Calculated properties

formula, case, theory, remark, net Bader charge of the ruthenium atom in the ground state [e], "QTAIM charge of Ru in the presence of the core hole, including the hole's charge [e]"
bare Ru(0001), "surface Ru atom (bonded to 9 Ru, and to O of the adsorbate; level with the adsorbate-free surface's top heavy atom) beside reacted SOCl2 (split into OS (on Ru) and 2 × Cl (on Ru)), coverage 0.99 per nm²", r2SCAN on r2SCAN+rVV10 geometries, other products may be lower, 0.24, -0.07